Calculated properties

formula & space group & experimental value & method & result \\
\hline
Li$_2$SnGeSe$_4$ & #8 & - & r2SCAN+rVV10 & 5s-projected electron count per Sn site in the occupied bands 1.9; VBM-referenced center of mass of the occupied Sn 5s partial DOS -5.40 eV; 5p-projected electron count per Sn site in the occupied bands 1.7; 4s-projected electron count per Ge site in the occupied bands 1.3; VBM-referenced center of mass of the occupied Ge 4s partial DOS -9.63 eV; 4p-projected electron count per Ge site in the occupied bands 2.3 \\
intermetallic LiLaPdSn & #216 & - & r²SCAN & mean atoms-in-molecules (AIM) basin volume for Li 3.8 Å3; mean atoms-in-molecules (AIM) basin volume for La 22.9 Å3; mean atoms-in-molecules (AIM) basin volume for Pd 24.9 Å3; mean atoms-in-molecules (AIM) basin volume for Sn 32.7 Å3 \\
intermetallic Ni$_4$ZnGa & #12 & - & r²SCAN & ε$_1$ at 633 nm -7.0; absorptive part ε$_2$ of the complex permittivity for 633 nm light 14 \\
Cs2PaI4Br2 & C2/m & - & r2SCAN+rVV10 & V$_{zz}$(Cs) -1.41 ×10²¹ V/m²; Cs-site field-gradient asymmetry parameter 0.20; Cs quadrupolar coupling constant C$_Q$ (absolute value) 0.117 MHz; highest zero-field quadrupole resonance frequency of the Cs nuclei 0.025 MHz; V$_{zz}$(I) 11.7 ×10²¹ V/m²; I-site field-gradient asymmetry parameter 0.53 \\
RhAuAl2 & Amm2 & - & r²SCAN & average QTAIM charge of Rh -2.38 e; average QTAIM charge of Au -1.49 e; average QTAIM charge of Al 1.94 e \\
Mn2ScZrS6 & R3 & - & r²SCAN & g(E$_F$) 0.22 per eV per atom \\
NaCu$_2$AsSe$_4$ & #121 & - & r2SCAN + spin-orbit coupling & valence-band spin splitting 9 meV; valence-band spin-splitting strength α$_v$ 0.29 eV Å; spin splitting of the conduction band 0.00 meV \\
rubidium europium chloride RbEuCl$_3$ & #161 & - & r2SCAN+rVV10 & magnetization 0.49 T \\
La2RhPdAs2O2 & P-4m2 & - & r²SCAN & partial DOS of O 2p states at E$_F$ per eV and O atom 0.033 \\
V$_3$B$_3$C & #63 & - & r²SCAN & g(E$_F$) 0.37 per eV per atom \\
indium(II) sulfide & #194 & InS (orthorhombic, Pnnm): band gap 1.9 eV & HSE & computed E$_g$ 1.70 eV \\
beryllium vanadium oxide BeV$_2$O$_6$ & #15 & - & r²SCAN & average QTAIM charge of Be 1.77 e; average QTAIM charge of V 2.31 e; average QTAIM charge of O -1.07 e \\